luzonite-type Ga0.75Al0.25As, substitutional Cr impurity at the Al site (Cr(Al)), atomically ordered alloy; HSE06 hybrid DFT (remark: this method missed its lab check on levels); ZPL (e⁻ capture at q = 0) 0.93 eV; reorganization energy for electron capture by the q = 0 defect 0.16 eV; average phonon energy ⟨ħω⟩ for electron trapping at a defect of charge 0 22 meV; lower limit of the Huang-Rhys parameter for electron capture at q = 0 6.9; classical CC-diagram barrier to nonradiative electron trapping by a defect of charge 0 0.96 eV; luminescence peak if a centre of charge 0 captures an electron radiatively 0.77 eV